First-principles data

1. amorphous-phase InGaZnO₄, In atom (bonded to 5 O; 3.76 Å from the defect) at an O vacancy (charge +2; the missing O was bonded to 1 In, 1 Ga and 1 Zn; nearest metals In at 1.7 Å, Zn at 2.1 Å, Zn at 3.0 Å, Ga at 3.1 Å and Ga at 3.4 Å): HSE06 on r2SCAN geometries (remark: such values missed their lab check, which had only other elements; a learned potential made the glass; includes a lasting rearrangement of the glass) C_Q (e²qQ/h) of ¹¹⁵In 211 MHz